Computed values

compound  space group  system  method  surface energy per unit area [J/m^2]
AgSn2As3  Cc  (13-1) surface  r2SCAN+rVV10  0.69
Hf6PtAl2  P-62m, #189  (10-10) facet  r2SCAN  2.04
YIr2B2C  I4/mmm, #139  (213) facet  r2SCAN  2.05
Fe5B2  Cmmm, #65  (061) facet  r2SCAN  2.67